Within r²SCAN, a lanthanum-on-carbon substitution in 3C-carborundum is found to have a closest lanthanum–silicon distance, charge state +2 of 2.53 Å, a magnitude of the La displacement from its lattice site for defect charge +2 of 0.83 Å, a closest lanthanum–silicon distance, charge state +1 of 2.53 Å, a magnitude of the La displacement from its lattice site for defect charge +1 of 0.81 Å, a closest lanthanum–silicon distance, charge state 0 of 2.53 Å and a magnitude of the La displacement from its lattice site for defect charge 0 of 0.81 Å.